First-principles data

PbSnSi4Ge6 (Pm), -4.5% isotropic strain within the (010) plane | DFT-PBE | D(E) averaged from about 0.4 eV below to about 0.4 eV above EF: 0.082 states/eV per atom | strain energy per atom: 44.14 meV per atom | average in-plane stress (tensile positive): -6.320 GPa